SiCl₄/C54-TiSi₂(111) (Si termination, F precoverage 13.2 nm⁻²), supercell area of 1.36 nm²
functional: rev-vdW-DF2
remark: the surface itself rearranges; the layer rearranges into a lower form than its reference; the layer has a lower arrangement that the search missed; the search may have missed a lower arrangement of the layer; may include a further rebuilding of the surface; the layer is metastable
maximum Cl–Si bond distance in the adsorbate: 2.04 Å